Crystal	Symmetry	System	Functional	Remark	Result
wurtzite GaN	P63mc	Ca on Ga's site next to a vacancy of Ga, net spin 2 μB at charge +2 and 1 μB at charge +1	DD-r2SCAN	the same atoms are lower as another defect	transition level above valence band (+2/+1) 0.71 eV; transition level below conduction band (+2/+1) 2.98 eV
excess Ag atom dissolved in P-doped SiO2 glass with P:Si of 1:8	-	mean over cells' lowest sites	r2SCAN	not checked against measurements; the glass is a bond-switching model; charge or spin leaves the guest in some cells; inside a band	transition level above valence band (+2/+1) -0.81 eV
ZnGaInO4	P2/m	Zn–vacancy defect pair (Zn_Ga–V_Ga), with its cations ordered, net spin 2 μB at charge 0 and 1 μB at charge -1	DD-r2SCAN	-	transition level above valence band (0/-1) 2.15 eV; transition level below conduction band (0/-1) 1.93 eV
α-Al2O3	R-3c	Te at the O position (Te_O), net spin 0 μB at charge +6 and 1 μB at charge +5	DD-r2SCAN	it has rearranged away from the named sites; the same atoms are lower as another defect; an unsure charge correction	transition level above valence band (+6/+5) 2.32 eV; transition level below conduction band (+6/+5) 7.83 eV
InAl3As4	P-43m	Nb on In's site, an ordered alloy	G₀W₀@r2SCAN + r2SCAN relaxation energies	less sure for a partly filled d or f shell; a charge may not be stable; not converged with the cell's size; not checked against measurements	transition level above valence band (+2/+1) 0.40 eV
AlGa3P4	P-43m	Pt at the Al position (Pt_Al), an ordered alloy	HSE06	spin-orbit coupling matters here, and is left out; less sure for a partly filled d or f shell; a charge may not be stable	transition level above valence band (-2/-3) 2.21 eV; transition level below conduction band (-2/-3) 0.08 eV
rhombohedral AlLaO3	-	Cl in an interstitial position (Cl_i)	HSE06	a lower state may be missing; not converged with the cell's size; r2SCAN misplaces the host's 4f levels; the host's gap may be too narrow; the guest may have taken a host atom's site; this method missed its lab check	transition level above valence band (+1/-1) 3.13 eV; transition level below conduction band (+1/-1) 2.35 eV
ZrSiO4	I41/amd	interstitial C	G₀W₀@r2SCAN + r2SCAN relaxation energies	a lower state may be missing; the host's gap may be too narrow; not converged with the cell's size; not checked against measurements	transition level above valence band (+2/0) 3.42 eV; transition level above valence band (0/-1) 4.38 eV; transition level above valence band (-1/-2) 4.81 eV
C-type Y2O3	-	N–N defect pair (N_O–N_O), in its lowest form at each charge	r2SCAN	not checked against measurements	transition level above valence band (+3/+2) 0.81 eV; pressure coefficient of the transition level's height above the valence band (+3/+2) -34 meV/GPa; pressure coefficient of the transition level's depth below the conduction band (+3/+2) 61 meV/GPa
B-Nb2O5	C2/c	Zn on Nb's site	HSE06	the host's gap is unsure	transition level above valence band (+3/+2) 0.36 eV; transition level below conduction band (+3/+2) 3.72 eV; transition level above valence band (+2/+1) 1.04 eV; transition level below conduction band (+2/+1) 3.04 eV; transition level above valence band (+1/0) 1.43 eV; transition level below conduction band (+1/0) 2.65 eV
excess In atom in non-crystalline Zr2Al2O7	-	mean over cells' lowest sites	r2SCAN+rVV10 on r2SCAN geometries	not checked against measurements; a learned potential made the glass; charge or spin leaves the guest in some cells	transition level above valence band (+1/0) 3.57 eV
baddeleyite-type HfO2	-	C–La defect pair (C_O–La_Hf), on the O site with 4 Hf neighbours at a mean 2.20 Å, net spin 1 μB at charge 0 and 0 μB at charge -1	HSE06	-	transition level above valence band (0/-1) 3.24 eV; transition level below conduction band (0/-1) 2.48 eV
an extra Zr atom in hydrogenated amorphous silicon carbonitride (SiCN:H) with 39% H	-	mean over cells' lowest sites	r2SCAN+rVV10 on r2SCAN geometries	not checked against measurements; the glass is a bond-switching model; inside a band	transition level above valence band (+3/+2) -0.53 eV
ZrHfO4	Cmmm	Be at the Hf position (Be_Hf)	G₀W₀@r2SCAN + r2SCAN relaxation energies	the host's gap may be too narrow; the carriers probably lie mostly on the host's atoms; not converged with the cell's size; not checked against measurements	transition level above valence band (+2/+1) 1.38 eV
4H-SiC	P6_3mc	S–C defect pair (S_C–C_i), on the hexagonal site of C, net spin 1 μB at charge +1 and 0 μB at charge 0, in a metastable form at charge 0	HSE06	-	transition level above valence band (+1/0) 1.66 eV; transition level below conduction band (+1/0) 1.48 eV
monoclinic ZrO2	-	C–La defect pair (C_O–La_Zr), in its lowest form at each charge	DD-r2SCAN	its two charges lie on unlike sites or axes; not checked against measurements	transition level above valence band (+3/0) 3.38 eV; pressure coefficient of the transition level's height above the valence band (+3/0) 21 meV/GPa; pressure coefficient of the transition level's depth below the conduction band (+3/0) -19 meV/GPa